DFT results

Compound, Symmetry, System, Functional, Remark, Result
AgCuGa₄(101), "P4/mmm, No. 123", 10.2 Å thick film, r2SCAN, -, electronic DOS in a window of about ±0.2 eV centered on the Fermi energy 0.337 states/eV per atom
Sc₂HfNiCu₂Al₃, "Cm, No. 8", "neutral vacant aluminum site (site 2 of 2), 27-atom host supercell, chemical potentials taken from the elemental phases", PBEsol, -, formation enthalpy 2.82 eV
Mg2Zn3O5, Imm2, -, SevenNet-0 (machine-learned potential), -, ΔE_f -1.94 eV per atom
Sc₄As₃Se, "Pm3̄m, No. 221", -, r2SCAN, -, a-axis length 5.466 Å; theoretical density 4.918 g/cm^3; average nearest-neighbour interatomic distance 2.733 Å; mean interatomic distance between arsenic and its 6 nearest neighbouring atoms 2.733 Å
CsHg₂InSe₄(100), "I222, No. 23", 13.7 Å thick film, r2SCAN, -, E_vac − E_CBM 3.48 eV
Mo₆PtAg, "Pm3̄, No. 200", "neutral silver on the platinum site, 32-atom host supercell, chemical potentials taken from the elemental phases", r2SCAN, -, formation enthalpy 2.17 eV
CeAl₂Ge₂(101̄1), "P3̄m1, No. 164", 9.7 Å thick film, LDA, -, net magnetic moment μ 0.17 μB per atom
V5Au, Cmmm, "neutral V-on-Au antisite, 24-atom cell", r2SCAN, -, mean radial shift ⟨Δr⟩ of the defect's first neighbours (negative if inward) -0.050 Å; maximum host-atom displacement Δr_max 0.113 Å
BaMg₃, "P6₃/mmc, No. 194", -, PET-MAD-S 1.6 (machine-learned potential), -, ΔE_f -0.02 eV per atom
LaScAl₂O₆, "P4/mmm, No. 123", -, HSE06, -, calculated VBM–CBM gap 3.44 eV
LiCu₂AgCl₄, "I4̄, No. 82", -, PBEsol, -, reciprocal of the direction-averaged inverse hole effective mass 1.730 m0; median photon energy hν for optical transitions 7.597 eV; ΔE_mix vs. I4̄2m LiAg₃Cl₄ and I4̄2m LiCu₃Cl₄ 2.572 meV/atom
Ba₂HfOS₃(010), "Immm, No. 71", 5.0 Å thick film, HSE06, -, surface formation energy 0.52 J/m²
Ga₇P₂As₄Sb, "R3m, No. 160", -, HSE06, -, calculated widest gap in the density of states around E_F 0.584 eV; calculated HOMO-LUMO gap 0.584 eV
La6SnBi, P4/mmm, "In substituting for Sn, 1 in 4", HSE06, -, substitution energy E_sub 0.74 eV
tetragonal zirconium dioxide, -, "rhodium replacing zirconium, substitution level 1/16", vdW-DF-C09, -, net spin magnetization integrated over the cell 1 Bohr magnetons; maximum site-projected spin moment 0.622 Bohr magnetons
Cd₂HgZnS₄, "P4̄m2, No. 115", "neutral zinc on the mercury site, 32-atom host supercell, chemical potentials taken from the elemental phases", PBEsol, -, formation enthalpy -1.23 eV
FeCo₅Zn₂(100), "I4/mmm, No. 139", 7.9 Å thick film, HSE06, -, calculated VBM–CBM gap 0.00 eV
AlGa3S4Se2, Cm, -, PBEsol, -, bulk modulus B 28 GPa
MgPtGa₃(100), "I4mm, No. 107", 3.8 Å thick film, HSE06, doubtful, workfunction 3.64 eV
La₃CoAl₃Sn₂, "P31m, No. 157", "neutral vacant tin site, 27-atom host supercell, chemical potentials taken from the elemental phases", HSE06, doubtful: it includes the strain energy of another functional's geometry, formation enthalpy 2.14 eV
ordered Mg₀.₂₅Zn₀.₇₅O(100), "I4/mmm, No. 139", 4.3 Å thick film, PBEsol+D3(BJ), doubtful: it includes the strain energy of another functional's geometry, surface formation energy 1.49 J/m²
Sc3MnNi2, P4/mmm, "(110) surface, 8.8 Å film", PBEsol, -, net magnetic moment μ 0.40 μB per atom
Ti₅Sn₃, "P6₃/mcm, No. 193", -, LDA, -, electronic DOS in a window of about ±0.4 eV centered on the Fermi energy 0.968 states/eV per atom
Sc2InAl5N8, Pm, "neutral N vacancy (site 4 of 8), 32-atom cell, from the pure elements", SevenNet-l3i5+D3(BJ) (machine-learned potential), -, formation enthalpy 5.76 eV
Mo₂W₂Pd₇Pt, "Pmm2, No. 25", -, r2SCAN, -, electronic DOS in a window of about ±0.4 eV centered on the Fermi energy 0.583 states/eV per atom; ΔE_mix vs. Pmmn MoWPt₄ and Pmmn MoWPd₄ -6.811 meV/atom
nickel monosilicide (NiSi), -, "film with its surfaces parallel to the (001) planes, around 8 Å in thickness", r2SCAN, -, workfunction 4.42 eV
GdTlSe₂(112̄0), "R3̄m, No. 166", 6.2 Å thick film, HSE06, -, calculated VBM–CBM gap 1.16 eV
TiMoAl4, I-4m2, "W substituting for Mo, 1 in 4", OFR2, doubtful: it includes the strain energy of another functional's geometry, substitution energy E_sub 0.53 eV
Hg₄Zn₃Se₂Te₅, "Cm, No. 8", -, r2SCAN, -, calculated HOMO-LUMO gap 0.000 eV
CrFeRh₁₄, "P4/mmm, No. 123", -, PBEsol+DMFT, -, maximum long-time d-shell magnetic moment in the paramagnetic phase 2.415 Bohr magnetons; largest unscreened (instantaneous) d-shell local moment 2.750 Bohr magnetons
L12 CoPt₃, -, "manganese replacing platinum, substitution level 1/24", PBEsol, -, substitution energy E_sub -0.44 eV
LaHCl₂, "R3m, No. 160", -, HISS, -, calculated widest gap in the density of states around E_F 6.226 eV; calculated HOMO-LUMO gap 6.226 eV